| Compound | Functional | Remark | Energy at the step's foot relative to the terrace [eV] |
|---|---|---|---|
| Al/Al(111), single adatom at an A-type step with alternating Al and Mg edge atoms | r2SCAN+rVV10 | the adatom is metastable, as it's lower once it enters or rearranges the surface; the added element's arrangement is assumed | -0.725 |